PET-OMat-S (machine-learned potential) predicts that Ti in Im-3m (remark: doubtful: the cell is unstable against strain in DFT) has a modulus of rigidity (Hill average) of 13.35 GPa, an isotropic Young's modulus in the Voigt–Reuss–Hill (VRH) scheme of 38.23 GPa, a C11 of 97.62 GPa, a C12 of 92.07 GPa, a C44 of 32.41 GPa and a Poisson's ratio (Voigt–Reuss–Hill average) of 0.432. Measurements on it find a shear modulus of 15.3 GPa (β (bcc), 1273 K, average computed from measured single-crystal constants). Measurements on Ti (P63/mmc) find a Poisson's ratio of 0.34 (>99% purity). Measurements on Ti (hcp) find a Young's modulus of 116 GPa (average).